crystal	symmetry	case	functional	remark	result
4H-CSi	P6_3mc	Mg substitutional on Si next to an O substitutional on C, 4H polytype, charge -1, spin 1/2, on the hexagonal site of C and the quasi-cubic site of Si, about Cs symmetry, nucleus: O with 2 Si at 1.75 Å and 1 Mg at 2.05 Å, part of the defect, 2.59 Å from the atom with the most spin	HSE06	-	Np↑ − Np↓ in the atom's PAW sphere 0.014 electrons
alpha-Al2O3	-	Ta substitutional on Al, charge -1, spin 3/2, about C3 symmetry, nucleus: Al with 6 O at 1.79 to 2.01 Å, 3.24 Å from the atom with the most spin, mean of 3 alike	DD-PBE0 on HSE06 geometries	-	²⁷Al CQ -5.25 MHz; Voronoi spin population of the atom 0.007 electrons
carbon incorporated interstitially at the coincidence phase boundary between Si-terminated, (111)-oriented CoSi2 and (0001)-oriented titanium	-	0.86 nm² of interface per solute atom, supercell with 7:12 surface cells, rotation angle 10.9°, in-plane strains in Ti of -2.2% and -2.2%	RPBE	not checked against measurements; an idealized interface, with no sites tried inside the Ti; the partner has distorted; it's nearly two separate defects in one place; it has slipped into the other material's first layer; the interface was relaxed in a higher electronic state	segregation energy from its most stable form, which pushes one Co off its site into an interstice, in bulk CoSi2 (negative if bound) (most stable site) -4.19 eV
α-In2Se3-type In2S2Se monolayer ordered S-In-S-In-Se upward	-	polar phase with the 4-coordinated metal on the bottom, coherent switching, fixed cell	r2SCAN+rVV10	not checked against measurements	polar-to-reversed switching barrier 36.99 meV per 5-atom cell; reverse switching barrier (reversed → polar) 38.00 meV per 5-atom cell
reaction Ir(CH2CHCH2)(CO)3(g) + 1/4 O2(g) → Ir(s) + CH2CCH2(g) + 3 CO(g) + 1/2 H2O(g)	-	-	RPBE//rev-vdW-DF2	this method missed its lab check, putting depositions too far uphill	electronic energy change of the reaction, ΔE 1.89 eV; Gibbs reaction energy at 200 °C, all gases at 1 bar each -0.59 eV; Gibbs reaction energy at 300 °C, all gases at 1 bar each -1.05 eV; Gibbs reaction energy at 400 °C, all gases at 1 bar each -1.51 eV
α-cristobalite SiO2(101) surface with 4.9 single silanols/nm²	-	etch step (*O)TiF3 + HF(g) + H2O(g) → *OH + H2O(g) + TiF4(g) (HF breaking the last Ti-O back bond, with H2O as the proton's relay; once the site has reacted with 2 HF; Ti in place of the reacting Si atom; the site also has a dative bond to *OH), A_cell = 1.63 nm²	rev-vdW-DF2//r2SCAN+rVV10	r2SCAN+rVV10 missed its lab check on barriers; a higher saddle may lie on the way; the saddle covers only a later part of the step	activation energy from the adsorbed state 0.73 eV
ZB ZnO containing 8.33% sodium and 8.33% indium (cation basis)	-	unstressed, disorder represented by a single Zn40Na4In4O48 quasirandom cell	r²SCAN	not checked against measurements	energy above the wurtzite phase 15.4 meV per formula unit
Ta	Im-3m	randomly placed interstitial F atoms, 3.0 per 100 lattice sites	r2SCAN on PBEsol geometries	-	estimated relative weight of Ta states in the Fermi-level PDOS 100 %; estimated relative weight of F states in the Fermi-level PDOS 0.0 %
amorphous In-Zn oxide (In:Zn = 1:2)	-	Zn atom (bonded to 4 O; 3.46 Å from the defect) at interstitial H (charge +1; as a hydroxyl; nearest metals Zn at 2.5 Å, In at 2.6 Å, Zn at 2.6 Å, Zn at 2.6 Å and In at 3.0 Å)	r²SCAN	such values missed their lab check; a learned potential made the glass; includes a lasting rearrangement of the glass	⁶⁷Zn quadrupole coupling C_Q (eQV_zz/h) -20.8 MHz; asymmetry parameter of the nuclear quadrupole interaction 0.76
calcium- and silicon-codoped wurtzite Al0.75Sc0.25N, with 2.08% and 2.08% of cation sites occupied, respectively	-	zero stress, one Al34Sc12SiCaN48 SQS supercell, coherent switching path through the planar layered-hexagonal structure	r²SCAN	not checked against measurements	barrier height for polarization switching 141.0 meV per formula unit; total energy change on polarization reversal with the dopant configuration frozen 11.8 meV per formula unit; half of the polarisation reversal 2P_s along the c-axis 117.6 μC/cm2
HfO4Zr	Pc	Zn substitutional on Hf, spin-polarized, total moment 0 μB at charge state 0 and 1 μB at charge state -1	DD-r2SCAN	one charge is never the lowest (negative U)	acceptor ionization energy (1-/0) 1.90 eV; (1-/0) acceptor level below the conduction band 4.43 eV
the reaction Si2Cl6* → SiCl2SiCl3* + Cl* on Si-terminated NiSi2(111) precovered with 15.6 Si per nm²	-	1.15 nm² cell	harmonic transition-state theory on RPBE//rev-vdW-DF2	may be too fast, as any rise to the separated fragments isn't counted	log10 of the reactive sticking coefficient at 300 °C -18.2
gas-phase insertion Ti(CH3)2Cp2 + SiF2 → Ti(SiF2CH3)(CH3)Cp2	-	-	ωB97X-D3(BJ)	-	molar reaction entropy ΔrS at T = 298 K and p = 1 bar -183.4 J/(mol K); ZPE correction to ΔH_rxn 11.1 kJ mol⁻¹
InP	F-43m	ordered alloy with Si on 1 of 8 P sites, charge-neutral In8P7Si cell with F-43m symmetry, under [111] uniaxial tensile stress, remaining stresses zero	r²SCAN	-	lateral strain normal to both the tensile axis and [1-10] at 15% elongation -2.6 %; lateral strain normal to both the tensile axis and [1-10] at 17.5% elongation -2.6 %; lateral strain normal to both the tensile axis and [1-10] at 18.8% elongation -2.6 %; lateral strain normal to both the tensile axis and [1-10] at 20% elongation -2.4 %
gas-phase ligand exchange Ir(Me-amd)(CO)2 + AlH3 → IrH(CO)2 + AlH2(Me-amd)	-	Me-amd: N,N'-dimethylacetamidinate	ωB97M-V//ωB97X-D3(BJ)	-	transmission coefficient κ (Eckart tunneling, highest TS, 100 °C) 1; transmission coefficient κ (Eckart tunneling, highest TS, 200 °C) 1; transmission coefficient κ (Eckart tunneling, highest TS, 300 °C) 1; transmission coefficient κ (Eckart tunneling, highest TS, 400 °C) 1
O vacancy with added H near the amorphous La2O3/amorphous SiO2 interface	-	distance from interface 1 into the amorphous SiO2: 1.6 Å	r²SCAN	one site in one model; the passivant doesn't stay bonded at the defect; the defect moves or rebonds away from this site; an unsure charge correction; its depth differs with its charge; the same calculation in HSE06 missed its lab check	trap energy ET − EV for the +3/+1 transition, with respect to the a-La2O3 valence band 2.04 eV
the reaction CH3CH(CH3)OH* → CH3CH(CH2)OH* + H* on Ru(0001) precovered with 5.9 Cl per nm²	-	1.02 nm² cell	rev-vdW-DF2	this method missed its lab check on clean surfaces' barriers	forward barrier Ea,fwd, referenced to the adsorbed reactant 0.74 eV; change in apparent activation energy relative to the clean surface, both measured from the gas phase 0.08 eV
gas-phase conversion of SiHF3 to SiH2F2 via protonolysis by H2 with release of HF	-	-	ωB97X-D3(BJ)	-	ΔS‡ (298 K, 1 bar, singlet path, vs. separated reactants) -103.8 J/(mol K); ZPE contribution to ΔH‡ relative to the separated reactants on the singlet surface 11.8 kJ mol⁻¹
bare Ti(0001) slab	-	O atom (in OH; bonded to H, and to 3 Ti of the surface) of the adsorbed product of the step H2O → OH* + H* (H2O dissociates at a bond to H), adsorbed at an areal density of 0.84/nm²	r2SCAN ΔSCF on r2SCAN+rVV10 geometries	not checked against measurements; the product may have lower forms	work-function-corrected O 1s binding energy shift vs. O with 2 bonded H neighbours in H2O vapour (Φ of the adsorbate-free surface added) -2.51 eV; O 1s binding-energy shift excluding final-state relaxation, with the pre-adsorption surface work function added (reference: O bonded to 2 H in gas-phase H2O) 2.20 eV; final-state (FS) term of the O 1s CLS (ref. O bound to 2 H in H2O gas, adsorbate-free surface WF added) -4.71 eV
amorphous oxide with a metal composition of In:Ga:Zn = 2:1:3	-	O atom (bonded to 2 In and 2 Zn; 3.47 Å from the defect) at an O vacancy (charge 0; the missing O was bonded to 2 In, 1 Ga and 1 Zn; nearest metals In at 1.7 Å, Zn at 1.9 Å, Ga at 2.1 Å, In at 2.7 Å and Zn at 3.7 Å)	LAK on r2SCAN geometries	such values missed their lab check; a learned potential made the glass	NQCC C_Q for ¹⁷O 1.74 MHz
SiHCl3* dissociation into SiCl3* and H* on Si-terminated Mo3Si(110) with 14.8 preadsorbed F atoms per nm²	-	slab cell with a surface area of 1.35 nm²	harmonic transition-state theory on RPBE//rev-vdW-DF2	the surface itself rearranges; the layer rearranges into a higher form than its reference, and a lower one may exist; the layer rearranges into a lower form than its reference; the layer has a lower arrangement that the search missed; counts from the reactant's rearranged layer; the top may be too high, as its layer is in a higher form than the reactant's; may include a further rebuilding of the surface; the barrier may be too low, as DFT didn't follow the whole path	base-10 logarithm of the per-site reverse rate constant in s⁻¹ at 300 °C and unit coverages 1.2
(10-10) face of GaN with one F adsorbed on each topmost Ga site and one H on each topmost N site	-	etch step *GaF + *N + HF(g) + HF(g) → *GaF-F + *N-H + HF(g) (HF splitting its H-F bond over GaF and N, with a second HF as the proton's relay), A_cell = 0.99 nm²	r2SCAN+rVV10	not checked against measurements	co-adsorption energy of the two reactant molecules (negative if bound) -1.19 eV; net energy change from isolated reactants to isolated products 0.17 eV; adsorbed product complex energy with respect to the isolated reactants -0.18 eV; desorption energy of the gas-phase product 0.35 eV
reconstructed clean monoclinic HfO2(001) in which each replaced O then gave way to 2 F, at 2.8 per nm²	-	recoil ejection of Hf from the surface, kick along the outward normal to Hf, 4 Hf-O and 2 Hf-F bonds to the surface, 1.21 Å below the highest atom, 1.06 nm² cell at 0 K	r2SCAN molecular dynamics	not checked against measurements	estimated residual outward kinetic energy of HfF2O after escape, for a recoil energy of 17.24 eV 1.25 eV; estimated residual outward kinetic energy of HfF2O after escape, for a recoil energy of 18.02 eV 2.48 eV; estimated residual outward kinetic energy of HfF2O after escape, for a recoil energy of 21.63 eV 6.67 eV; estimated residual outward kinetic energy of HfF2O after escape, for a recoil energy of 36.05 eV 20.19 eV
cubic Y2O3	Ia-3	vacancy of O next to a vacancy of Y, charge -3, on the Y site with 6 O at 2.28 Å, atom: O with 3 Y at 2.13 to 2.24 Å, 2.6 Å from the defect	r²SCAN	the vacancy's electrons may be shared out unevenly	ground-state Bader charge of O -1.43 e; defect-induced change in the Bader charge on oxygen 0.04 e
h-BN	P63/mmc	Mg on B's site next to N on B's site, at the measured lattice, charge -1, atom: Mg with 4 N at 1.89 to 2.24 Å, part of the defect	PBEsol ΔSCF on r2SCAN geometries	such values missed their lab check, which had only other elements; the frozen core may make Mg's shifts 10 to 20% too large	Mg 2p core-level binding energy shift relative to substitutional Mg on the B site in charge state -1 0.28 eV
polar orthorhombic (Pca21) HfO2 with Ca on 6.25% of the cation sites and compensating vacancies on 3.12% of the O sites	-	coherent with the (001) plane of the polar phase at -2% biaxial strain, in its own most stable orientation, one SQS supercell (Hf30Ca2O62)	r²SCAN	not checked against measurements	minimum pseudocubic lattice parameter 4.933 Å; bpc (apc ≤ bpc ≤ cpc) 5.152 Å; longest edge of the pseudocubic cell 5.283 Å
amorphous oxide with a metal composition of In:Ga:Zn = 3:1:1	-	O atom (bonded to 3 In at 2.08 to 2.13 Å) (the lower in coupling of 2 such), defect-free, melt-quenched sample 8	r²SCAN	such values missed their lab check; a learned potential made the glass	NQCC C_Q for ¹⁷O 4.94 MHz; asymmetry parameter of the nuclear quadrupole interaction 0.78
O_i near the a-Hf0.5Zr0.5O2/a-SiO2 interface	-	1.2 Å from interface 1 in a-Hf0.5Zr0.5O2, bonded to 3 Zr for q = +1 and to 3 Zr for q = -2	HSE06	one site in one model; shallow levels aren't counted; includes a wider rearrangement of the stack; the defect moves or rebonds away from this site	stable charge state at the VBM of amorphous Hf0.5Zr0.5O2 1 e; stable charge state at the CBM of amorphous Hf0.5Zr0.5O2 -2 e
oxidation in aqueous solution of the Si-Si bond in SiH(OH)-Si on an edge of a ten-silicon-atom cage capped with H, mimicking a (100) face, by H2O2 together with F⁻ ions	-	extra explicit H2O: 3, etchant: 1 M and preassociated, oxidation: multistep	r2SCAN-D4/SMD//B3LYP-D4	this method missed its lab check	ΔG‡ at 25 °C (maximum rise in G from the reactants or any prior minimum) 50.2 kJ mol⁻¹; log10(k_Eyring/s⁻¹) per bond at 25 °C with 1 mol/L pre-associated etchant 4.0
vapor-phase oxidative addition (OA) step PtCl2(CO)2 + Cl2 → PtCl4(CO)2	-	-	PBE0-D3(BJ)//ωB97X-D3(BJ)	the same calculation in ωB97M-V missed its lab check on activation energies; spin-contaminated	ΔH‡(298 K) relative to separated reactants on the singlet surface 198.1 kJ mol⁻¹
Rh(Me-amd)(CO)2 adsorbed on Rh(111) precovered with 6.4 CH3 per nm²	-	1.57 nm² cell, Me-amd: N,N'-dimethylacetamidinate	rev-vdW-DF2	this method missed its lab check on clean surfaces; a ligand is bound by another atom than usual	ΔE_ads relative to the clean surface (positive = weaker adsorption) 1.06 eV
the aqueous oxidation of the Ge-Si bond of Ge(OH)-Si at a corner of a ten-atom cage cut from silicon and capped with H, as on a (111) face, with Si elsewhere (a cluster model of SiGe) by peracetic acid	-	3 further explicit waters, etchant at 1 mol/L, multistep oxidation	LC-ωPBE-D3(BJ)/SMD//B3LYP-D4	this method missed its lab check; the change with temperature is unreliable; ωB97M-V's barriers for Ge and SiGe are far above those from measured etch rates	log10 of the Eyring rate constant per bond (s⁻¹) at 80 °C and 1 M etchant -3.3